Calculated properties

Q: What does r²SCAN (Freysoldt) give for three-coordinated O vacancy next to Nb and Al dopants in HfO$_2$ (Δμ(O) = −4 eV)?
A: The energy depth of the first captured electron is 1.94 eV, the U value of the defect is 0.515 eV and the E$_{binding}$ is 0.787 eV.